{"compound": "ordered Cd₀.₈Hg₀.₂Se₀.₂Te₀.₈", "space_group": "Cm", "method": "PET-MAD-S 1.6 (machine-learned potential)", "shear modulus (Hill average) [GPa]": 11.74, "Young's modulus (Hill average) [GPa]": 32.04, "Poisson's ratio (Hill average)": 0.365, "longitudinal speed of sound in a polycrystal [km/s]": 3.018, "transverse speed of sound in a polycrystal [km/s]": 1.392, "elastic Debye temperature [K]": 144.1}
{"compound": "Mn₆Ga₅Al", "space_group": "Cmmm", "method": "PET-OMat-S (machine-learned potential)", "shear modulus (Hill average) [GPa]": 68.68, "Young's modulus (Hill average) [GPa]": 167.7, "Poisson's ratio (Hill average)": 0.221, "longitudinal speed of sound in a polycrystal [km/s]": 5.123, "transverse speed of sound in a polycrystal [km/s]": 3.066, "elastic Debye temperature [K]": 425.7}
{"compound": "Au4In4SnBi3", "space_group": "Pm", "method": "PET-MAD-S 1.6 (machine-learned potential)", "shear modulus (Hill average) [GPa]": 11.33, "Young's modulus (Hill average) [GPa]": 32.02, "highest zone-centre vibration of the computed cell [cm⁻¹]": 144.0, "Poisson's ratio (Hill average)": 0.413, "longitudinal speed of sound in a polycrystal [km/s]": 2.667, "transverse speed of sound in a polycrystal [km/s]": 1.025}
{"compound": "SrInGeH", "space_group": "P3m1", "method": "PET-OMAD-S+D3(BJ) (machine-learned potential)", "shear modulus (Hill average) [GPa]": 30.05, "Young's modulus (Hill average) [GPa]": 74.24, "elastic constant C11 [GPa]": 117.5, "elastic constant C12 [GPa]": 39.04, "elastic constant C13 [GPa]": 27.17, "elastic constant C33 [GPa]": 46.78}
{"compound": "ordered GdNi₄Si₀.₅Ge₀.₅", "space_group": "Immm", "method": "MACE-MPA-0 (machine-learned potential)", "shear modulus (Hill average) [GPa]": 67.10, "Young's modulus (Hill average) [GPa]": 175.4, "highest zone-centre vibration of the computed cell [cm⁻¹]": 362.7, "energy of mixing from GdNi4Si and GdNi4Ge in the Cmmm structure [meV/atom]": -0.643, "Poisson's ratio (Hill average)": 0.307, "longitudinal speed of sound in a polycrystal [km/s]": 5.255}
{"compound": "Cd5S3Te2", "space_group": "R3m", "method": "Stillinger-Weber (force field)", "shear modulus (Hill average) [GPa]": 27.92, "Young's modulus (Hill average) [GPa]": 70.80, "elastic constant C11 [GPa]": 86.48, "elastic constant C12 [GPa]": 31.16, "elastic constant C13 [GPa]": 30.81, "elastic constant C33 [GPa]": 99.64}
{"compound": "Ta2NbAl2", "space_group": "P4/mbm", "method": "PET-MAD-S 1.6 (machine-learned potential)", "shear modulus (Hill average) [GPa]": 111.3, "Young's modulus (Hill average) [GPa]": 272.3, "elastic constant C11 [GPa]": 296.1, "elastic constant C12 [GPa]": 95.47, "elastic constant C13 [GPa]": 110.5, "elastic constant C33 [GPa]": 251.5}
{"compound": "Y₃RuAl₃Sn₂", "space_group": "P6̄2m", "method": "PET-MAD-S 1.6 (machine-learned potential)", "shear modulus (Hill average) [GPa]": 52.69, "Young's modulus (Hill average) [GPa]": 128.4, "elastic constant C11 [GPa]": 121.9, "elastic constant C12 [GPa]": 43.02, "elastic constant C13 [GPa]": 49.26, "elastic constant C33 [GPa]": 165.2}
{"compound": "Ba4In2Te3Se5", "space_group": "P1", "method": "PET-OMAD-S (machine-learned potential)", "shear modulus (Hill average) [GPa]": 12.78, "Young's modulus (Hill average) [GPa]": 33.36, "highest zone-centre vibration of the computed cell [cm⁻¹]": 219.6, "Poisson's ratio (Hill average)": 0.305, "longitudinal speed of sound in a polycrystal [km/s]": 2.850, "transverse speed of sound in a polycrystal [km/s]": 1.510}
{"compound": "RbAgCdSe₂", "space_group": "I4̄m2", "method": "DFT-r2SCAN", "shear modulus (Hill average) [GPa]": 11.87, "Young's modulus (Hill average) [GPa]": 31.13, "Poisson's ratio (Hill average)": 0.312, "longitudinal speed of sound in a polycrystal [km/s]": 2.794, "transverse speed of sound in a polycrystal [km/s]": 1.461, "elastic Debye temperature [K]": 160.8}
{"compound": "NiAuSn₃", "space_group": "P2₁/c", "method": "SevenNet-0 (machine-learned potential)", "shear modulus (Hill average) [GPa]": 7.42, "Young's modulus (Hill average) [GPa]": 21.47, "Poisson's ratio (Hill average)": 0.446, "longitudinal speed of sound in a polycrystal [km/s]": 2.826, "transverse speed of sound in a polycrystal [km/s]": 0.884, "elastic Debye temperature [K]": 108.0}
{"compound": "Mg₂InCuAl₃Ge₂", "space_group": "Amm2", "method": "PET-OMat-S (machine-learned potential)", "shear modulus (Hill average) [GPa]": 24.40, "Young's modulus (Hill average) [GPa]": 64.68, "highest zone-centre vibration of the computed cell [cm⁻¹]": 289.5, "energy of mixing from Mg3CuAl3Ge2 and In3CuAl3Ge2 in the P-62m structure [meV/atom]": 21.30, "Poisson's ratio (Hill average)": 0.326, "longitudinal speed of sound in a polycrystal [km/s]": 4.563}
{"compound": "ordered LiIn₂BiSe₁.₅S₀.₅", "space_group": "C2", "method": "PET-OMAD-S (machine-learned potential)", "shear modulus (Hill average) [GPa]": 11.31, "Young's modulus (Hill average) [GPa]": 30.46, "highest zone-centre vibration of the computed cell [cm⁻¹]": 366.4, "energy of mixing from LiIn2BiSe2 and LiIn2BiS2 in the I-4m2 structure [meV/atom]": -0.069, "Poisson's ratio (Hill average)": 0.347, "longitudinal speed of sound in a polycrystal [km/s]": 2.944}
{"compound": "In₂BiSe", "space_group": "C2/m", "method": "PET-MAD-S 1.6 (machine-learned potential)", "shear modulus (Hill average) [GPa]": 28.19, "Young's modulus (Hill average) [GPa]": 72.61, "Poisson's ratio (Hill average)": 0.288, "longitudinal speed of sound in a polycrystal [km/s]": 3.505, "transverse speed of sound in a polycrystal [km/s]": 1.913, "elastic Debye temperature [K]": 209.5}
{"compound": "Hg₂ZnTe₃", "space_group": "Cc", "method": "DFT-PBEsol", "shear modulus (Hill average) [GPa]": 16.62, "Young's modulus (Hill average) [GPa]": 44.33, "Poisson's ratio (Hill average)": 0.334, "longitudinal speed of sound in a polycrystal [km/s]": 3.015, "transverse speed of sound in a polycrystal [km/s]": 1.506, "elastic Debye temperature [K]": 158.3}
{"compound": "GaAlO₃", "space_group": "R3c", "method": "DFT-r2SCAN", "shear modulus (Hill average) [GPa]": 134.1, "Young's modulus (Hill average) [GPa]": 340.4, "elastic constant C11 [GPa]": 460.2, "elastic constant C12 [GPa]": 176.5, "elastic constant C13 [GPa]": 128.9, "elastic constant C33 [GPa]": 426.4}